{"formula": "monoclinic Co-Ag compound Co3Ag7", "sg": "#12", "case": "on the lattice of Co3Pt7", "xc": "DFT-PBEsol", "electronic density of states near the Fermi level (within about 0.2 eV) [states/eV per atom]": 1.071, "spin polarisation near the Fermi level [%]": -72.30, "highest spin moment of any atom [μ_B]": 1.663}